First-principles data

the transition state for diffusion of C into the Mo(100) surface, 1.3 C atoms/nm², between its most stable site on the surface and that up to 2.15 Å deep
functional: rev-vdW-DF2
height of C above the clean surface's top atoms: -2.08 Å
distance from C to the nearest Mo: 1.98 Å
Bader charge of C: -1.16 e

atomic C on the Si-terminated MnP-type RhSi(011) surface, axes b < a < c, 1.3 C atoms/nm², most stable site
functional: rev-vdW-DF2
height of C above the clean surface's top atoms: 0.83 Å
distance from C to the nearest Si: 1.84 Å
distance from C to the nearest Rh: 2.17 Å
Bader charge of C: -1.57 e

the transition state for diffusion of C into the Al-terminated γ-TiAl(110) surface, indices of the four-atom cell, 1.5 C atoms/nm², between its most stable site up to 2.15 Å deep and that 2.15 to 5 Å deep
functional: rev-vdW-DF2
remark: a whole plane shifted sideways, so it may depend on the slab's size
height of C above the clean surface's top atoms: -4.70 Å
distance from C to the nearest Al: 1.89 Å
distance from C to the nearest Ti: 1.94 Å
Bader charge of C: -2.45 e

C in place of one Ti atom 0.4 Å below the Si/Ti-terminated TiSi(210) surface, axes b < c < a, C relaxes off the site
functional: rev-vdW-DF2
height of C above the clean surface's top atoms: -1.52 Å
displacement of C from the lattice site: 1.61 Å
distance from C to the nearest Si: 1.92 Å
distance from C to the nearest Ti: 2.08 Å
Bader charge of C: -2.01 e
largest displacement of a host atom: 0.21 Å